Calculations on ordered In0.5Ga0.5As0.5Sb0.5 in Pmm2, No. 25 (+1.2% uniaxial strain parallel to [100]) with PET-OMAD-S (machine-learned potential) yield an E_strained − E_unstrained of 0.869 meV/atom and a uniaxial stress (+ tensile, − compressive) of 0.816 GPa.

With PET-MAD-S 1.6 (machine-learned potential), we obtain for Ru3Rh in Pm-3m, No. 221 (+1% biaxial strain parallel to (110)) an E_strained − E_unstrained of 4.649 meV/atom and an average in-plane stress (tensile positive) of 5.437 GPa.